Computed values

According to HSE06, Br6 Fe1 Ru1 (Cm) has a calculated bandgap of 1.61 eV.
At the r²SCAN level, Eu1 Pb2 Pd1 (Cmcm) shows a slope of ln(magnetic moment) vs. ln(volume) of 0.04 and a modulus of hydrostatic compression of 56.6 GPa.
According to r2SCAN+rVV10, Br6 Fr1 Re1 (C2/c) has a Js of 0.092 T and a P(EF) of 100 %.
At the r²SCAN level, Ge6 La2 Mn6 Sr1 (I4/mmm) shows a PDOS(EF) of strontium 4d orbitals per eV per atom of Sr of 0.22, a PDOS(EF) of lanthanum 5d orbitals per eV per atom of La of 0.51, a PDOS(EF) of lanthanum 4f orbitals per eV per atom of La of 0.096, a PDOS(EF) of manganese 3d orbitals per eV per atom of Mn of 0.50, a PDOS(EF) of germanium 4s orbitals per eV per atom of Ge of 0.028 and a PDOS(EF) of germanium 4p orbitals per eV per atom of Ge of 0.23.